Computed values

## bixbyite In2O3 (Ia-3), vacancy of O, charge +1, spin 1/2, about C1 symmetry, nucleus: In with 5 O at 2.08 to 2.19 Å, with the most spin
r2SCAN on HSE06 geometries results
remark: probably depends on the cell's size
quadrupole coupling eQVzz/h of ¹¹⁵In: -173 MHz
net spin on the atom (in its Voronoi cell): 0.102 electrons